Q: What does DFT (r2SCAN) give for the 119Sn Mössbauer spectrum of NiTiSnS3 (space group P2_1/m)?
A: The δ_IS (Sn, rel. to CaSnO3 or SnO2) is 3.59 mm/s, the ΔE_Q(Sn) is 1.14 mm/s, the principal component of the electric field gradient at the tin site is -13.1 ×10²¹ V/m² and the η_Q(Sn) is 0.54.

Task: estimate the DFT (r2SCAN) result for the 119Sn Mössbauer spectrum of Pt9Sn2Ge (space group P4/mmm).
Answer: δ_IS (Sn, rel. to CaSnO3 or SnO2) 1.40 mm/s, ΔE_Q(Sn) -0.06 mm/s, principal component of the electric field gradient at the tin site 0.78 ×10²¹ V/m² and η_Q(Sn) 0.00

Task: estimate the r²SCAN+rVV10 result for the 119Sn Mössbauer spectrum of K2Ag2SnSe4 (space group P2/c).
Answer: δ_IS (Sn, rel. to CaSnO3 or SnO2) 1.58 mm/s, ΔE_Q(Sn) 0.35 mm/s, principal component of the electric field gradient at the tin site -4.12 ×10²¹ V/m² and η_Q(Sn) 0.39

Q: What does DFT (r2SCAN) give for the 119Sn Mössbauer spectrum of ScMgPd4Sn2 (space group R-3m)?
A: The δ_IS (Sn, rel. to CaSnO3 or SnO2) is 1.44 mm/s, the ΔE_Q(Sn) is 0.01 mm/s, the principal component of the electric field gradient at the tin site is -0.097 ×10²¹ V/m² and the η_Q(Sn) is 0.00.

Task: estimate the r²SCAN+rVV10 result for the 119Sn Mössbauer spectrum of USn2Se4 (space group Pbam).
Answer: δ_IS (Sn, rel. to CaSnO3 or SnO2) 3.46 mm/s, ΔE_Q(Sn) 0.57 mm/s, principal component of the electric field gradient at the tin site -6.87 ×10²¹ V/m² and η_Q(Sn) 0.00

Q: What does DFT (r2SCAN) give for the 119Sn Mössbauer spectrum of Sr3Sn2O7 (space group Cmcm)?
A: The δ_IS (Sn, rel. to CaSnO3 or SnO2) is 0.07 mm/s, the ΔE_Q(Sn) is 0.39 mm/s, the principal component of the electric field gradient at the tin site is -4.56 ×10²¹ V/m² and the η_Q(Sn) is 0.35.

Task: estimate the DFT (r2SCAN) result for the 119Sn Mössbauer spectrum of YAgSnS3 (space group Pnma).
Answer: δ_IS (Sn, rel. to CaSnO3 or SnO2) 3.53 mm/s, ΔE_Q(Sn) 0.93 mm/s, principal component of the electric field gradient at the tin site -11.1 ×10²¹ V/m² and η_Q(Sn) 0.20

Q: What does DFT (r2SCAN) give for the 119Sn Mössbauer spectrum of In3Sn (space group Immm)?
A: The δ_IS (Sn, rel. to CaSnO3 or SnO2) is 2.78 mm/s, the ΔE_Q(Sn) is 0.29 mm/s, the principal component of the electric field gradient at the tin site is -3.38 ×10²¹ V/m² and the η_Q(Sn) is 0.34.

Q: What does DFT (r2SCAN) give for the 119Sn Mössbauer spectrum of Mg5Pd2Sn2 (space group Cmce)?
A: The δ_IS (Sn, rel. to CaSnO3 or SnO2) is 2.42 mm/s, the ΔE_Q(Sn) is 1.27 mm/s, the principal component of the electric field gradient at the tin site is -15.1 ×10²¹ V/m² and the η_Q(Sn) is 0.31.

Task: estimate the DFT (r2SCAN) result for the 119Sn Mössbauer spectrum of Y3ScSn2 (space group Ibam).
Answer: δ_IS (Sn, rel. to CaSnO3 or SnO2) 1.72 mm/s, ΔE_Q(Sn) -0.23 mm/s, principal component of the electric field gradient at the tin site 2.70 ×10²¹ V/m² and η_Q(Sn) 0.22

Q: What does DFT (r2SCAN) give for the 119Sn Mössbauer spectrum of LaGaSn2 (space group P4/mmm)?
A: The δ_IS (Sn, rel. to CaSnO3 or SnO2) is 2.36 mm/s, the ΔE_Q(Sn) is -1.40 mm/s, the principal component of the electric field gradient at the tin site is 15.9 ×10²¹ V/m² and the η_Q(Sn) is 0.62.

Task: estimate the r²SCAN+rVV10 result for the 119Sn Mössbauer spectrum of PbIn2SnCl6 (space group R3).
Answer: δ_IS (Sn, rel. to CaSnO3 or SnO2) 3.97 mm/s, ΔE_Q(Sn) 0.74 mm/s, principal component of the electric field gradient at the tin site -8.93 ×10²¹ V/m² and η_Q(Sn) 0.00

Task: estimate the DFT (r2SCAN) result for the 119Sn Mössbauer spectrum of Ac2MnSnS6 (space group P2_1/c).
Answer: δ_IS (Sn, rel. to CaSnO3 or SnO2) 1.31 mm/s, ΔE_Q(Sn) -0.55 mm/s, principal component of the electric field gradient at the tin site 6.58 ×10²¹ V/m² and η_Q(Sn) 0.24

Task: estimate the DFT (r2SCAN) result for the 119Sn Mössbauer spectrum of Rh2SnP (space group P2_1/c).
Answer: δ_IS (Sn, rel. to CaSnO3 or SnO2) 1.74 mm/s, ΔE_Q(Sn) -1.04 mm/s, principal component of the electric field gradient at the tin site 11.1 ×10²¹ V/m² and η_Q(Sn) 0.90

Q: What does DFT (r2SCAN) give for the 119Sn Mössbauer spectrum of YAg2SnS4 (space group P2/m)?
A: The δ_IS (Sn, rel. to CaSnO3 or SnO2) is 2.79 mm/s, the ΔE_Q(Sn) is -0.16 mm/s, the principal component of the electric field gradient at the tin site is 1.75 ×10²¹ V/m² and the η_Q(Sn) is 0.73.

Q: What does DFT (r2SCAN) give for the 119Sn Mössbauer spectrum of Pt9CuSn2 (space group P4/mmm)?
A: The δ_IS (Sn, rel. to CaSnO3 or SnO2) is 1.38 mm/s, the ΔE_Q(Sn) is -0.04 mm/s, the principal component of the electric field gradient at the tin site is 0.48 ×10²¹ V/m² and the η_Q(Sn) is 0.00.